Simulation summary

Crystal; Symmetry; Theory; Remark; Heat of formation [eV/atom]
SnAl₆Ag; P4/mmm, no. 123; GAM; -; 0.17
RhCaH₆; R3̄m, no. 166; optPBE-vdW; doubtful: it includes the strain energy of another functional's geometry; -0.12
Sn₂VS₆; C2/m, no. 12; DFT (r2SCAN); doubtful: it includes the strain energy of another functional's geometry; -0.62
Co4Ga3Pb; P4/mmm; PET-OMat-S (machine-learned potential); -; 0.00
ordered Zr₀.₇₅Ti₀.₂₅Pd₃; P3̄m1, no. 164; MS-PBEl; doubtful: it includes the strain energy of another functional's geometry; -0.84
lutetium pyrosilicate; C2/m, no. 12; vdW-DF-C09; doubtful: it includes the strain energy of another functional's geometry; -3.33
AlHf₂O₅; Cmcm, no. 63; MACE-MPA-0 (machine-learned potential); -; -3.33
Na₄TlCl₅; Immm, no. 71; DFT (r2SCAN); -; -1.88
CdCN2; R-3m; rev-vdW-DF2; -; 0.04
ordered Mg₂PdGa₀.₅Al₀.₅; P6̄, no. 174; MS-B86bl; doubtful: it includes the strain energy of another functional's geometry; -0.53
SnCuMn₂S₄; I4̄2m, no. 121; MACE-MPA-0 (machine-learned potential); -; -0.45
W2Co3Ag3; Amm2; DFT-PBEsol; -; 0.53
AuAg₉; Pmmm, no. 47; DFT (LDA); doubtful: it includes the strain energy of another functional's geometry; 0.02
V2S3; R-3c; DFT-PBEsol; -; -1.03
GaFeMnW; F4̄3m, no. 216; RPA@PBEsol; doubtful: it includes the strain energy of another functional's geometry; -0.09
B6P3AsSb2; P3m1; PET-MAD-S 1.6 (machine-learned potential); -; -0.04
Ni₃Pt₂Y₃; P6̄2m, no. 189; TPSS; doubtful: it includes the strain energy of another functional's geometry; -0.67
ordered In₀.₅Al₀.₅Se; C2/c, no. 15; DFT-PBEsol; -; -0.64
Zn₇S₅SeTe; R3m, no. 160; PET-OMat-S (machine-learned potential); -; -0.72
PtReSe₂Te₂; P3̄m1, no. 164; DFT (LDA); doubtful; -0.06
Co₃ZrHf₂; P4/mmm, no. 123; DFT (LDA); doubtful; -0.39
Ir₄Cu₃; I4/mmm, no. 139; MACE-MPA-0 (machine-learned potential); -; 0.08
Co₆NiGe; P6̄m2, no. 187; MS-PBEl; doubtful: it includes the strain energy of another functional's geometry; -0.07
AgLiSc₂Se₄; Ima2, no. 46; DFT (LDA); doubtful: it includes the strain energy of another functional's geometry; -1.31